Simulation summary

- Ag2SiS3 [Cmc21]: PBEsol static relative permittivity 10.0
- barium aluminum oxide [P6322], +3.6% shear strain between [1-100] and [0001]: r2SCAN+D3(BJ)-ATM static relative permittivity 10.9
- Na2LiNbS4 [P-42m]: PBEsol static relative permittivity 3.5
- Sc4GeO8 [C2/m]: r2SCAN static relative permittivity 14.9
- RbC [P-62m]: r2SCAN static relative permittivity 8.0
- SrAl2SnO6 [R-3]: PBEsol static relative permittivity 9.3
- SrGa2S2Se2 [Cccm]: PBEsol static relative permittivity 10.3
- TiSn2O6 [P-31m], on the lattice of ZrSn2O6: LDA static relative permittivity 87.5
- FrRb2Ag3P2 [R-3m]: PBEsol (remark: doubtful) static relative permittivity 12.7
- Ag2SCl6 [C2/m]: PBEsol static relative permittivity 17.6
- Li6PO5I [F-43m]: r2SCAN+D3(BJ)-ATM static relative permittivity 7.4
- NaBeAs [P63/mmc]: r2SCAN static relative permittivity 10.9
- Na4Ca4AsP3 [P-43m]: PBEsol static relative permittivity 10.3
- K2PbSTe [P21/m], +3.6% shear strain between [100] and [010]: PBEsol static relative permittivity 10.1
- Rb2In2SiGe3O12 [P1]: PBEsol static relative permittivity 8.7
- Cs2PdH6 [Fm-3m]: r2SCAN static relative permittivity 5.5
- SrCuTeF [P4/nmm], -1.2% uniaxial strain along [100]: r2SCAN static relative permittivity 12.2
- Li2MgBr2Cl2 [Cmmm]: r2SCAN static relative permittivity 13.1
- LiKO [R3m]: PBEsol static relative permittivity 7.8
- Al2TeSe4 [I4/m], -3% uniaxial strain along [110], other dimensions held: SOGGA static relative permittivity 17.8
- KLiPdF6 [P312]: r2SCAN static relative permittivity 4.6
- indium orthophosphate [I41/amd]: PBEsol static relative permittivity 9.7
- dialuminum triselenide [Cc], -2% biaxial strain in the (001) plane: r2SCAN static relative permittivity 8.5
- LuHf2NbO8 [I-4]: PBEsol static relative permittivity 36.0